Computed values

## trigonal HgSSeZn (space group P3m1), -3% (101̄0) biaxial strain
PBEsol results
remark: without LO-TO splitting
highest phonon wavenumber at q = 0 (without LO–TO splitting): 312 1/cm